Calculated properties

PbMg$_{8}$Hg$_{16}$Cd$_{7}$S$_{32}$ in I-42m; HSEsol; heat of formation: -0.69 eV atom⁻¹
KAlTe2 in I4/mcm; r2SCAN meta-GGA; calculated band-gap energy: 2.16 eV
Ni$_{5}$Ir$_{6}$ in P-1; r2SCAN meta-GGA; bulk modulus B$_{0}$: 292 GPa
Nb$_{3}$SbTe$_{3}$ in P6$_{3}$/m; r2SCAN+rVV10; surface energy γ of the lowest-energy face in its most stable termination: 0.59 J/m²
Sr5Sb3 in P63/mcm; r2SCAN meta-GGA; G-modulus: 21 GPa; elastic modulus (E): 51 GPa
Ti$_{6}$PdGe in Pm-3; r2SCAN meta-GGA; bulk modulus B$_{0}$: 137 GPa
CeZrSb in I4/mmm; r2SCAN meta-GGA; heat of formation: -0.89 eV atom⁻¹
(001) PdSnSe$_{2}$ surface in C2/m; r2SCAN+rVV10; surface energy γ: 0.33 J/m²